{"formula": "CdHg2ZnTe4", "sg": "I-4", "xc": "HSE", "mean electron effective mass [electron masses]": 0.06}
{"formula": "Ag₂ScF₅", "sg": "Immm, orthorhombic", "xc": "r2SCAN+D3(BJ)-ATM", "mean electron effective mass [electron masses]": 0.63}
{"formula": "InAl₃SbAs₃", "sg": "Pm, monoclinic", "xc": "HISS", "mean electron effective mass [electron masses]": 0.13}
{"formula": "In₂Al₄P₅As", "sg": "P3m1, trigonal", "xc": "PBEsol+D3(BJ)", "mean electron effective mass [electron masses]": 0.35}